Calculated properties

Compound, Symmetry, System, Method, Remark, Result, expt.
Ni4TaP2, P42/mnm, -, DFT-r2SCAN, -, volume 12 Å3/atom, -
AuCu3Ni2Pt6Co4, P1, -, EAM (force field), -, bulk elastic modulus 199 GPa, -
BeP2, C2/c, "phosphorus-site lead (site 1 of 5), 1 in 16", DFT-r2SCAN, -, calculated HOMO-LUMO energy gap ΔE_HL 0.000 eV, -
NaCl-type MnN, -, -, HSEsol, not the ground state, D(E) averaged from about 0.4 eV below to about 0.4 eV above E_F 0.257 states/eV per atom; spin polarization P close to the Fermi level 71.78 %; maximum site-projected spin moment 3.753 Bohr magnetons, "MnN (θ, tetragonally distorted rocksalt, I4/mmm): ordered moment 3.3 μB (for Mn, 298 K, neutron powder diffraction)"
Y4CSn2(100) slab, I4/mmm, 11.8 Å film, HISS, -, calculated energy band gap 0.0 eV, -
HfWTe2S2, Cm, -, r2SCAN+rVV10, -, calculated energy band gap 0.0 eV, -
LiLuS2, R-3m, -, HISS, -, calculated energy band gap 3.4 eV, -
CsCl-type RuV, -, "vanadium-site strontium, 1 in 16", MS-B86bl, -, D(E) averaged from about 0.4 eV below to about 0.4 eV above E_F 1.275 states/eV per atom, -
rocksalt TaC(001) slab, Fm-3m, 6.7 Å film, DFT-r2SCAN, -, γ_surf 1.6 J m⁻², TaC (phase not stated): mean surface energy 1.29 J/m² (1373 K)
Sn5Ge3Si4, Pm, "P substituting for Si (next to 2 Ge and 2 Si), 1 in 8", DFT-PBEsol, -, substitution energy 0.3 eV, -
BaCN2, R-3c, "Pb substituting for Ba, 1 in 12", PET-OMAD-S (machine-learned potential), -, substitution energy 3.7 eV, -
CaIrP, I41md, "(100) surface, 8.3 Å film", r2SCAN+SOC, -, D(E) averaged from about 0.2 eV below to about 0.2 eV above E_F 0.431 states/eV per atom, -